BN (F-43m), (V_{B}–Si_{B}) defect complex, charge 0, spin 1, about Cs symmetry, nucleus: B with 4 N at 1.52 to 1.58 Å, 1.52 Å from the atom with the most spin by HSE06 hybrid DFT (remark: in a test radical the isotropic part was over 25% off the all-electron value) → smallest-magnitude principal value of the ¹¹B hyperfine tensor -7.18 MHz, intermediate-magnitude principal value of the ¹¹B hyperfine tensor -11.0 MHz, ¹¹B hyperfine tensor eigenvalue of largest magnitude -11.9 MHz, part of the ¹¹B hyperfine constant a_iso due to core-electron spin polarization 1.05 MHz